Calculated properties

Within PET-OMat-S (machine-learned potential), DyPd5Ge2 (Immm) is found to have a lowest ω_opt(Γ) (< 0 if imaginary) of 31.64 cm^-1. Co2B3 (P6_3/mmc) was studied in PET-OMat-S (machine-learned potential), where its lowest ω_opt(Γ) (< 0 if imaginary) equals 153.8 cm^-1. Within PET-OMAD-S (machine-learned potential), ordered Mg1.5Zn0.5Cu (Cmmm) is found to have a lowest ω_opt(Γ) (< 0 if imaginary) of 20.68 cm^-1. TaFe4Au (F-43m) was studied in HSE (remark: doubtful), where its lowest ω_opt(Γ) (< 0 if imaginary) equals 107.4 cm^-1. MgY2HfO6 (R-3) was studied in GGA-PBEsol, where its lowest ω_opt(Γ) (< 0 if imaginary) equals 123.8 cm^-1, its orientationally averaged electronic relative permittivity εr,∞ equals 4.217, its mean long-wavelength refractive index equals 2.054 and its birefringence (ne − no) equals -0.220. Within EAM (force field), Mg2ZrCu (I4/mmm) is found to have a lowest ω_opt(Γ) (< 0 if imaginary) of 88.66 cm^-1. KLiMg3O4 (Cm) was studied in MACE-MPA-0+D3(BJ) (machine-learned potential), where its lowest ω_opt(Γ) (< 0 if imaginary) equals 88.61 cm^-1. Mn2Sb3 (R-3c) was studied in PET-OMat-S (machine-learned potential), where its lowest ω_opt(Γ) (< 0 if imaginary) equals 58.70 cm^-1. Within N12, LiIn3P2Te2 (P-4m2) is found to have a lowest ω_opt(Γ) (< 0 if imaginary) of 35.82 cm^-1. Within MACE-MPA-0 (machine-learned potential), RbZn4P3 (R-3m) is found to have a lowest ω_opt(Γ) (< 0 if imaginary) of 44.35 cm^-1. B3AlNAs3 (P3m1) was studied in GGA-PBEsol, where its lowest ω_opt(Γ) (< 0 if imaginary) equals -233.3 cm^-1. Within PET-OMat-S (machine-learned potential), OsCoSn4 (I422) is found to have a lowest ω_opt(Γ) (< 0 if imaginary) of 68.15 cm^-1. Within MACE-MPA-0 (machine-learned potential), Ba3Bi2C7 (I4/mmm) is found to have a lowest ω_opt(Γ) (< 0 if imaginary) of -334.9 cm^-1. CoPtSi (P6_3/mmc) was studied in SevenNet-l3i5 (machine-learned potential), where its lowest ω_opt(Γ) (< 0 if imaginary) equals -122.8 cm^-1. Within MACE-MPA-0 (machine-learned potential), Co2Ni2GeSi (P4/mmm) is found to have a lowest ω_opt(Γ) (< 0 if imaginary) of 69.59 cm^-1. AgInSn (F-43m) was studied in DFT-LDA, where its lowest ω_opt(Γ) (< 0 if imaginary) equals 108.5 cm^-1. Within GGA-PBEsol, TiNb2Cd (P4_2/mmc) is found to have a lowest ω_opt(Γ) (< 0 if imaginary) of 77.56 cm^-1. Within r²SCAN, CrMnCo4Al2 (P4/mmm) is found to have a lowest ω_opt(Γ) (< 0 if imaginary) of 173.4 cm^-1. Within GGA-PBEsol, AgBiTe (C2/c) is found to have a lowest ω_opt(Γ) (< 0 if imaginary) of 24.92 cm^-1. AgPd2Zn (P4/mmm) (started as P4/mmm) was studied in GGA-PBEsol, where its lowest ω_opt(Γ) (< 0 if imaginary) equals 114.8 cm^-1. Within rev-vdW-DF2, TePCl (P3m1) is found to have a lowest ω_opt(Γ) (< 0 if imaginary) of 99.89 cm^-1. Within SevenNet-l3i5 (machine-learned potential), PtPd3Ga4 (R3) is found to have a lowest ω_opt(Γ) (< 0 if imaginary) of 71.82 cm^-1. W5Rh (P4/mmm) was studied in HSEsol, where its lowest ω_opt(Γ) (< 0 if imaginary) equals 93.58 cm^-1. LaYBi2 (P4/mmm) was studied in HSE, where its lowest ω_opt(Γ) (< 0 if imaginary) equals 47.16 cm^-1.